RPBE predicts that Cu substituting for Co at the coincidence interface of Si-terminated CoSi2(111) with bcc Ta(110) (one solute atom per 1.22 nm², matched at 5:8 surface cells, rotated by 24.7°, Ta strained by 0.5% and -1.5%) (remark: the same calculation in r2SCAN missed its lab check; an idealized interface, with no sites tried inside the Ta; the conductor would break within itself first) has a Rice-Wang change in work of separation per solute atom, solute on the Ta fracture surface (negative if embrittling) of 0.22 eV.
RPBE predicts that Ni substituting for Sc at the Σ3 (112)[1-10] symmetric tilt grain boundary in L12 Al3Sc (one solute atom per 1.64 nm²) (remark: not checked against measurements; the cut leaves faces that lie above the crystal's plain ones) has a change in Griffith work of interfacial separation per solute atom (Rice-Wang, negative if embrittling), solute kept at the site where cleavage finds it of -0.33 eV.
RPBE gives Ga segregated at the Σ9 (114)[1-10] symmetric tilt grain boundary in bcc Mo (one segregated atom for every 0.84 nm² of boundary) (remark: only its sign in r2SCAN was checked against measurements) a change in Griffith work of interfacial separation per solute atom (Rice-Wang, negative if embrittling), solute kept at the site where cleavage finds it of -1.06 eV.
RPBE predicts that W substituting for Ni at the Σ5 (210)[001] symmetric tilt grain boundary in fluorite NiSi2 (one solute atom per 1.30 nm²) (remark: not checked against measurements; the cut leaves faces that lie above the crystal's plain ones) has a change in Griffith work of interfacial separation per solute atom (Rice-Wang, negative if embrittling), solute kept at the site where cleavage finds it of 1.14 eV.
PBEsol gives substitutional Co on Ti sites at the (131) twin boundary of C54-TiSi2 (one impurity atom per 0.73 nm², a being the shortest cell edge and c the longest) (remark: not checked against measurements) a ΔW_sep per solute atom (Rice-Wang), solute at the most stable site of either fracture surface, negative for embrittlement of -0.93 eV.
r²SCAN gives fcc Cu Σ7 (321)[-111] symmetrical tilt boundary containing Ta (one segregated atom for every 0.96 nm² of boundary) (remark: only its sign was checked against measurements) a ΔW_sep per solute atom (Rice-Wang), solute at the most stable site of either fracture surface, negative for embrittlement of 0.29 eV and a change in the Griffith work of interfacial separation due to the solute (most stable site on either fracture surface) of 0.05 J/m².
RPBE predicts that interstitial N at the coincidence interface of RuAl(110) with O-terminated α-quartz SiO2(0001) (one solute atom per 1.26 nm², matched at 10:6 surface cells, rotated by 0°, SiO2 strained by 1.1% and -1%) (remark: the same calculation in r2SCAN missed its lab check; an idealized interface, with no sites tried inside the SiO2; the partner has distorted; the host has moments that may be an artifact; the interface was relaxed in a higher electronic state; the conductor would break within itself first; the fracture surfaces are metastable; the bare oxygen-rich face may have a lower form) has a Rice-Wang ΔW_sep per solute, solute retained on the cleaved RuAl surface (< 0 embrittling) of -0.06 eV.
RPBE gives Fe at the Cu(111)/Ru(0001) coincidence interface (0.72 nm² of interface per solute atom, supercell with 13:12 surface cells, rotation angle 16.1°, in-plane strains in Ru of -2.7% and -2.7%) (remark: the same calculation in r2SCAN missed its lab check; an idealized interface, with no sites tried inside the Ru; the conductor would break within itself first) a Rice-Wang change in work of separation per solute atom, solute on the Cu fracture surface (negative if embrittling) of 0.36 eV.
r²SCAN predicts that Sn at the coincidence interface of Rh(111) with β-Si3N4(0001) (one solute atom per 1.56 nm², matched at 25:3 surface cells, rotated by 30°, Si3N4 strained by 2% and 2%) (remark: this method missed its lab check; an idealized interface, with no sites tried inside the Si3N4; the host has moments that may be an artifact; the fracture surfaces are metastable; includes a transfer of charge that parted faces wouldn't have) has a Rice-Wang ΔW_sep per solute, solute retained on the cleaved Si3N4 surface (< 0 embrittling) of 0.87 eV and a solute effect on work of separation, ΔW_sep per unit area, solute on the Si3N4 cleavage surface of 0.09 J/m².
r²SCAN gives Mn substituting for Mo at the coincidence interface of tetragonal MoSi2(110) with Ta-terminated WC-type TaN(0001) (one solute atom per 0.71 nm², matched at 4:9 surface cells, rotated by 0.1°, TaN strained by 2.8% and 2.5%) (remark: this method missed its lab check; an idealized interface, with no sites tried inside the TaN; the host has moments that may be an artifact; the conductor would break within itself first) a Rice-Wang ΔW_sep per solute, solute retained on the cleaved MoSi2 surface (< 0 embrittling) of -0.39 eV and a solute effect on work of separation, ΔW_sep per unit area, solute on the MoSi2 cleavage surface of -0.09 J/m².
PBEsol gives Si substituting for Hf at the (100) twin boundary in monoclinic HfO2 (charge 0, one solute atom per 1.10 nm²) (remark: not checked against measurements) a change in Griffith work of interfacial separation per solute atom (Rice-Wang, negative if embrittling), solute kept at the site where cleavage finds it of -0.31 eV.
RPBE gives In-for-Cu substitution at the (211) twin boundary in θ-CuAl2 (one segregated atom for every 0.74 nm² of boundary) (remark: not checked against measurements; a lower, rearranged form isn't counted) a ΔW_sep per solute atom (Rice-Wang), solute at the most stable site of either fracture surface, negative for embrittlement of -1.66 eV.
r²SCAN predicts that CoSi2(111) (Si-terminated)/WC-type TaN(0001) (N-terminated) CSL interface with Mo in place of Co (one solute per 0.86 nm² of interface, lattice-matched at 7:12 surface cells with a 10.9° twist, mismatch strain of -2.2% and -2.2% taken up by TaN) (remark: this method missed its lab check; an idealized interface, with no sites tried inside the TaN; a lower structure may exist; the clean interface may be only metastable; the conductor would break within itself first; the fracture surfaces are metastable) has a Rice-Wang ΔW_sep per solute, solute retained on the cleaved CoSi2 surface (< 0 embrittling) of 1.44 eV and a solute effect on work of separation, ΔW_sep per unit area, solute on the CoSi2 cleavage surface of 0.27 J/m².
PBEsol gives Ti occupying Sc sites at the coincidence-lattice interface of Al3Sc(111) against Ta-terminated TaN(0001) (WC structure) (one solute per 0.87 nm² of interface, lattice-matched at 1:4 surface cells with a 0° twist, mismatch strain of -1.6% and -1.6% taken up by TaN) (remark: the same calculation in r2SCAN missed its lab check; an idealized interface, with no sites tried inside the TaN; the conductor would break within itself first) a Rice-Wang ΔW_sep per solute, solute retained on the cleaved Al3Sc surface (< 0 embrittling) of 0.12 eV.
PBEsol gives C11b WSi2 (114)[1-10] symmetric tilt grain boundary containing interstitial O (one segregated atom for every 0.82 nm² of boundary) (remark: not checked against measurements) a ΔW_sep per solute atom (Rice-Wang), solute at the most stable site of either fracture surface, negative for embrittlement of -2.54 eV.
r²SCAN gives fcc Rh Σ7 (321)[-111] symmetrical tilt boundary containing Ag (one segregated atom for every 0.81 nm² of boundary) (remark: only its sign was checked against measurements; the host has moments that may be an artifact) a ΔW_sep per solute atom (Rice-Wang), solute at the most stable site of either fracture surface, negative for embrittlement of -1.35 eV and a change in the Griffith work of interfacial separation due to the solute (most stable site on either fracture surface) of -0.27 J/m².
RPBE predicts that hcp Ru (10-11)[1-210] symmetric tilt grain boundary containing Pd (one segregated atom for every 0.66 nm² of boundary) (remark: only its sign in r2SCAN was checked against measurements) has a change in Griffith work of interfacial separation per solute atom (Rice-Wang, negative if embrittling), solute kept at the site where cleavage finds it of -0.81 eV.